Calculated properties

Crystal & Space group & System & Functional & Result \\
\hline
PdCs₂Te₂ & Immm, No. 71 & - & DFT-r2SCAN & lowest optical phonon at the zone centre (negative if imaginary) 36.68 cm⁻¹ \\
Sn₂Si₃C₃ & Pm, No. 6 & (100) in-plane biaxial strain of +1%, no out-of-plane cell relaxation & DFT-PBEsol & lowest optical phonon at the zone centre (negative if imaginary) 71.47 cm⁻¹ \\
TlLiNa₂I₄ & Cmmm, No. 65 & - & DFT-r2SCAN & lowest optical phonon at the zone centre (negative if imaginary) 33.73 cm⁻¹; mean electronic relative permittivity 3.891; long-wavelength refractive index (mean over directions) 1.973 \\
AlWNb₆ & Pm3̄, No. 200 & - & DFT-PBEsol & lowest optical phonon at the zone centre (negative if imaginary) 116.8 cm⁻¹; electron-phonon coupling constant λ 0.579; electrons' mean free path at 300 K 2.973 nm \\
ScGeSbTe₄ & R3m, No. 160 & -1.5% biaxial strain parallel to (0001) & rVV10 & lowest optical phonon at the zone centre (negative if imaginary) 32.81 cm⁻¹ \\
AlAgSe₂ & P3m1, No. 156 & - & DFT-r2SCAN & lowest optical phonon at the zone centre (negative if imaginary) 42.12 cm⁻¹ \\
trigonal Se & P3₁21, No. 152 & -0.75% uniaxial strain parallel to [11̄00] & HSE06+D3 & lowest optical phonon at the zone centre (negative if imaginary) 86.94 cm⁻¹ \\
InCuAg₂ & P4/mmm, No. 123 & - & PET-OMat-S (machine-learned potential) & lowest optical phonon at the zone centre (negative if imaginary) 67.29 cm⁻¹ \\